Calculated properties

[transition-state theory on optB88-vdW//r²SCAN+rVV10 (no better than guessing on published processes)] bare Ru(0001) vs. a-SiO2 (4.1 OH/nm²), initial uptake of (1-ethyl-1,4-cyclohexadiene)(ethylbenzene)ruthenium after the inhibitor (dimethylamino)trimethylsilane (100 Pa; a full layer wherever it stays), precursor supplied at 10 Pa (remark: r2SCAN+rVV10 missed its lab check on sticking probabilities; first steps on ideal surfaces, not a film's selectivity; one patch of a glass that a learned potential made; the limits are for a further step that takes 1 s or no time; the reference surface relaxed to a lower form; the slab has a lower form; this approach missed its lab check on selectivity; uptake on Ru(0001) is rough; uptake on SiO2 is rough): minimum log10 ratio of the uptake rate on Ru(0001) to that on SiO2 at 150 °C = 13.9, minimum log10 ratio of the uptake rate on Ru(0001) to that on SiO2 at 250 °C = 11.7, upper bound for the uptake rate on Ru(0001) relative to that on SiO2, as log10, at 150 °C = 16.9, upper bound for the uptake rate on Ru(0001) relative to that on SiO2, as log10, at 250 °C = 14.0